Calculated properties

Q: What does DFT-r2SCAN give for CuNSZr [Pmn21]?
A: The formation energy from the elements is -1.26 eV/atom.

Q: What does r²SCAN+U give for CuF6Si [P-1] (remark: the magnetic order is undecided)?
A: The largest atom-resolved magnetic moment is 0.85 Bohr magnetons, the saturation magnetic polarisation Js is 0.13 T and the energetic preference for ferromagnetism over the lowest-lying alternative ordering is 0.0 meV per magnetic atom.

Task: estimate the DFT-r2SCAN result for Nb8C (niobium carbide) [P4/mmm].
Answer: density 8.32 g/cm³, energy relative to competing phases 67 meV/atom, cohesive energy per atom 6.69 eV/atom and DOS(EF) 0.95 per eV per atom

Q: What does r²SCAN+rVV10 give for Sc2Te3 [P-31m]?
A: The magnetic moment per atom is 0.00 Bohr magnetons per atom.

Task: estimate the DFT-r2SCAN result for PtGaAlO5 (platinum gallium aluminum oxide) [P-1].
Answer: formation energy from the elements -1.90 eV/atom

Q: What does DFT-PBEsol give for Nb2FeC (niobium iron carbide) [P63/mmc]?
A: The modulus of rigidity (G) is 75 GPa and the elastic modulus is 200 GPa.

Task: estimate the r²SCAN+DMFT at 600 K with J = 0.95 eV and a fixed double counting, paramagnetic result for Hf2Mn4Al3C3 [Cmcm] (j: 0.95, double counting: fixed, bands: r2scan, kelvin: 600).
Answer: band gap of the paramagnetic state from DMFT 0.0 eV, maximum single-axis long-lived local moment of the paramagnetic phase from DMFT 0.79 Bohr magnetons and highest DMFT-calculated instantaneous local moment along the quantization axis 2.20 Bohr magnetons

Q: What does DFT-r2SCAN give for ThTi6N2 (thorium titanium nitride) [P1] (remark: the magnetic order is undecided)?
A: The magnetic moment per atom is 0.00 Bohr magnetons per atom.

Q: What does r²SCAN+U give for Y2AgNiO5 (yttrium silver nickel oxide) [C2/m]?
A: The magnetic moment per atom is 0.00 Bohr magnetons per atom.

Task: estimate the r²SCAN+rVV10 result for Ag5BiS3Se [Cmc21].
Answer: computed smallest direct gap 0.79 eV

Task: estimate the DFT-r2SCAN result for the (111) surface of ZrOS [P213].
Answer: surface energy 0.86 J/m^2

Q: What does DFT-r2SCAN give for Hf2V intermetallic [I4/mcm]?
A: The magnetic moment per atom is 0.00 Bohr magnetons per atom.